DFT results

With r²SCAN, we obtain for an Au interstitial defect (Au(i)) in cubic diamond (C) (at the global minimum of its migration energy profile) (remark: this method missed its lab check) a relaxation volume in charge state -1 with the Fermi level at the valence band maximum of 26.2 Å³ and a relaxation volume in charge state -1 with the Fermi level at the conduction band minimum of 25.4 Å³. Calculations on N-site F (F(N)) in rock-salt TiN with RPBE (remark: not checked against measurements) yield a defect relaxation volume of 5.5 Å³, a formation energy sensitivity to equibiaxial tensile strain in the (001) plane, ∂E_form/∂ε of -138 meV/% and a strain coefficient of the formation energy for uniaxial stress along [100], tension positive of -56 meV/%. Calculations on interstitial C in Nb (Im-3m) (in the lowest form on its migration path) with PBEsol (remark: this method missed its lab check) yield a defect relaxation volume of 9.0 Å³. With DD-r2SCAN, we obtain for Zn-site Bi (Bi(Zn)) in wurtzite ZnO (ground-state structure at each charge state q) (remark: not checked against measurements) a relaxation volume in charge state +3 with the Fermi level at the valence band maximum of 22.1 Å³, a relaxation volume in charge state +3 with the Fermi level at the conduction band minimum of 29.5 Å³, a sensitivity of the defect formation energy to biaxial tensile strain in the (001) plane, charge state +3, electron chemical potential at the VBM of -317 meV/% and a linear coefficient of E_f(ε) for uniaxial stress in the [100] direction, ε > 0 in tension, charge state +3, εF at the VBM of -87 meV/%. Calculations on interstitial Al in Al2Lu (Fd-3m) (Al-Al dumbbell on Al's site, oriented about ⟨10-1⟩) with r²SCAN yield a relaxation volume in a 96-site supercell of 27.2 Å³ and a Bader charge on the interstitial Al atom of -0.86 e. With DD-r2SCAN, we obtain for Al on Ge's site in alpha-quartz GeO2 (P3121) (in its lowest form at each charge) (remark: not checked against measurements) a relaxation volume in charge state -1 with the Fermi level at the valence band maximum of 3.1 Å³, a relaxation volume in charge state -1 with the Fermi level at the conduction band minimum of -4.5 Å³, a sensitivity of the defect formation energy to biaxial tensile strain in the (001) plane, charge state -1, electron chemical potential at the VBM of -17 meV/%, a dE_f/dε for uniaxial stress ∥ [100] (ε > 0 in tension, q = -1, EF = E_VBM, min. over orientations) of -10 meV/% and a max ∂E_form/∂ε for [100] uniaxial stress, tension positive, maximum taken over orientations, charge state q = -1, εF = VBM of 1 meV/%. Calculations on Pd on Ga's site in wurtzite GaN (P63mc) (in its lowest form at each charge) with r²SCAN (remark: not checked against measurements) yield a relaxation volume in charge state +1 with the Fermi level at the valence band maximum of 5.1 Å³, a relaxation volume in charge state +1 with the Fermi level at the conduction band minimum of 10.9 Å³, a sensitivity of the defect formation energy to biaxial tensile strain in the (001) plane, charge state +1, electron chemical potential at the VBM of -187 meV/% and a linear coefficient of E_f(ε) for uniaxial stress in the [100] direction, ε > 0 in tension, charge state +1, εF at the VBM of -63 meV/%. Calculations on B on Al's site in Al3Sc (Pm-3m) with r²SCAN yield a relaxation volume in a 216-site supercell of -8.6 Å³, a minimum interatomic distance between the defect atom and Al of 2.46 Å, a displacement of the B defect atom from its site center of 0.57 Å and a Q_Bader(B), defect atom of -2.01 e. Calculations on a Nb interstitial defect (Nb(i)) in Si-I (ground-state structure at each charge state q) with r²SCAN yield a relaxation volume ΔV_rel of the 0 charge state of 7.4 Å³, a strain derivative of the formation energy in charge state 0 under tensile biaxial strain in the (001) plane of -57 meV/%, a minimum ∂E_form/∂ε over orientations, uniaxial tension along [110] with lateral relaxation, charge state 0 of -31 meV/% and a highest slope of formation energy vs. tensile strain among defect orientations, uniaxial stress along [110], charge 0 of -22 meV/%. Calculations on a He interstitial defect (He(i)) in HfO2 (#29) (at the global minimum of its migration energy profile) with PBEsol (remark: a rival form or path lies close; not checked against measurements) yield a relaxation volume ΔV_rel of the 0 charge state of 4.3 Å³. With DD-r2SCAN, we obtain for the H-N pair (H(i)–N(Ge)) in diamond-cubic Ge (ground-state structure at each charge state q) a relaxation volume in charge state -1 with the Fermi level at the valence band maximum of -5.2 Å³ and a relaxation volume in charge state -1 with the Fermi level at the conduction band minimum of -13.0 Å³. Calculations on O-site N (N(O)) in hafnon (HfSiO4) (ground-state structure at each charge state q) with r²SCAN (remark: not checked against measurements) yield a relaxation volume ΔV_rel of the 0 charge state of 2.5 Å³. With PBEsol, we obtain for the vacancy-N pair (V(O)–N(O)) in beta-Ga2O3 (at the global minimum of its migration energy profile) (remark: a rival form or path lies close; not checked against measurements) a relaxation volume in charge state -1 with the Fermi level at the valence band maximum of 0.9 Å³ and a relaxation volume in charge state -1 with the Fermi level at the conduction band minimum of -6.4 Å³. Calculations on a Pd interstitial defect (Pd(i)) in wurtzite AlN (#186) (at the global minimum of its migration energy profile) with r²SCAN (remark: not checked against measurements) yield a relaxation volume ΔV_rel of the 0 charge state of 17.3 Å³. With DD-r2SCAN, we obtain for interstitial H next to interstitial H in cubic Y2O3 (Ia-3) (in its lowest form at each charge) (remark: not checked against measurements) a relaxation volume ΔV_rel of the 0 charge state of 5.2 Å³, a (dE_f/dε_∥)_min over orientations, (001) biaxial strain, tension positive, q = 0 of -67 meV/%, a max. slope of formation energy vs. (001) biaxial tensile strain across orientational variants of the defect, charge 0 of -17 meV/%, a minimum ∂E_form/∂ε over orientations, uniaxial tension along [110] with lateral relaxation, charge state 0 of -48 meV/% and a highest slope of formation energy vs. tensile strain among defect orientations, uniaxial stress along [110], charge 0 of -2 meV/%. Calculations on Ta-site Ge (Ge(Ta)) in rock-salt TaC with RPBE (remark: not checked against measurements) yield a defect relaxation volume of 0.7 Å³, a formation energy sensitivity to equibiaxial tensile strain in the (001) plane, ∂E_form/∂ε of -23 meV/% and a strain coefficient of the formation energy for uniaxial stress along [100], tension positive of -10 meV/%.